Computed values

With r²SCAN, we obtain for F1 Sb3 Y5 (space group P63/mcm) a nearest-neighbour bond length d(Y–F) of 2.78 Å, a nearest-neighbour bond length d(Y–Sb) of 3.05 Å and a nearest-neighbour spacing d(Y–Y) of 3.14 Å.

Calculations on RbNaSO4 (space group P21/m) with r²SCAN yield a nearest-neighbour bond length d(S–O) of 1.48 Å, a nearest-neighbour bond length d(Na–O) of 2.33 Å and a nearest-neighbour bond length d(Rb–O) of 2.94 Å.

Calculations on Cr1 F6 In1 (space group C2/m) with r2SCAN+U+rVV10 yield a m*e (∥ layers) of 1.4 m_0, an electron DOS effective mass of 3.1 m_0, an effective conduction band density of states (300 K) of 1.4e+20 per cm³, an E(next same-spin CB) − E(lowest CB) of 0.36 eV, a ΔE from CBM to opposite-spin CBM of 0.33 eV and a mh of 11 m_0.

With r2SCAN+rVV10, we obtain for C8H4BrNO3 (space group Pna21) an electron effective mass along [001] of 0.97 m_0 and an electron effective mass me* along the b direction of 22 m_0.

Calculations on Ho3Ag3Ga8 (space group Immm) with r²SCAN yield a nearest-neighbour spacing d(Ga–Ga) of 2.47 Å, a nearest-neighbour bond length d(Ag–Ga) of 2.62 Å and a nearest-neighbour bond length d(Ho–Ga) of 3.06 Å.

Calculations on C12H16N6NiO2S2 (space group P-1) with r2SCAN+rVV10 yield a nearest-neighbour bond length d(O–H) of 0.98 Å, a nearest-neighbour bond length d(C–H) of 1.08 Å, a nearest-neighbour bond length d(C–N) of 1.17 Å, a nearest-neighbour bond length d(C–S) of 1.63 Å and a nearest-neighbour bond length d(Ni–N) of 2.01 Å.

Calculations on Cu9 Pd1 Pt2 (space group P4/mmm) with r²SCAN yield a R at λ = 450 nm of 56 %, a R at λ = 550 nm of 62 %, a R at λ = 633 nm of 66 % and a R at λ = 650 nm of 67 %.

With r²SCAN, we obtain for Li4 Se8 Sm1 Tb3 (space group R-3m) a formation energy relative to the convex hull of 1 meV per atom and a mass density of 5.67 g/cm³.